Computed values

With r2SCAN, we obtain for CuAuSn [I4/mmm] (+3.6% uniaxial strain along [100], other dimensions held) a theoretical band gap of 0.00 eV. Calculations on PrLuSe3 [Cmcm] with PBEsol yield a largest spin moment on one atom of 1.937 μB. With r2SCAN, we obtain for Zr2WTi2C5 [R3m] (ordered, space group R3m, 12% unlike pairs) a density of 7.682 g/cm³, a mean distance to the nearest neighbour of 2.218 Å, a lattice constant a of 3.173 Å and a lattice constant c of 77.66 Å. With HSEsol+SOC, we obtain for Ta2ZnC [R-3m] (fixed Mo2ZnC cell) a density of states within about 0.2 eV of the Fermi level of 0.118 states/eV per atom. With PBEsol, we obtain for TiFeSb [P63mc] a density of 7.758 g/cm³, a mean distance to the nearest neighbour of 2.534 Å, a lattice constant a of 4.190 Å, a lattice constant c of 6.347 Å and a mean distance from the Ti site to its 14 nearest neighbours of 2.957 Å. With LDA, we obtain for Mg5PbSSe5 [R3] an elastic constant C13 of 37.02 GPa, an elastic constant C33 of 49.87 GPa, an elastic constant C44 of 13.27 GPa, a Poisson's ratio (Hill average) of 0.389, a longitudinal speed of sound in a polycrystal of 3.901 km/s and a transverse speed of sound in a polycrystal of 1.665 km/s. Calculations on Ti2MoCu [Fm-3m] with HSE06 yield a theoretical band gap of 0.00 eV. Calculations on PuGe3 [Pm-3m] with PBEsol (remark: not the ground state) yield a mean Fermi velocity of 2.103 10⁵ m/s, a spin polarisation near the Fermi level of 61.54 %, a shear modulus (Hill average) of 58.19 GPa, a Young's modulus (Hill average) of 144.5 GPa, an elastic constant C11 of 160.2 GPa and an elastic constant C12 of 59.80 GPa. With PBEsol, we obtain for Pd5AuSb [P4/mmm] a bulk modulus of 169 GPa. With r2SCAN, we obtain for Rh5Ag3 [Pmm2] a formation energy of 0.27 eV/atom. Calculations on Pt (platinum) [Fm-3m] with r2SCAN yield an elastic constant C44 of 58.94 GPa, a Poisson's ratio (Hill average) of 0.410, a longitudinal speed of sound in a polycrystal of 4.035 km/s, a transverse speed of sound in a polycrystal of 1.578 km/s and an elastic Debye temperature of 214.4 K. In the lab, it shows a C44 of 76.5 GPa (fcc), a Poisson's ratio of 0.3961 (cubic, 298 K), a longitudinal speed of sound of 4075 m/s (fcc), a transverse speed of sound of 1730 m/s (293 K) and a Debye temperature of 233 K (calorimetric, low temperature). Calculations on Ta5W2 [C2/m] (-1.5% biaxial strain in the (001) plane, other dimensions held) with EAM (force field) yield an energy relative to the unstrained cell of 12.19 meV/atom and a mean in-plane stress, positive in tension of -7.765 GPa.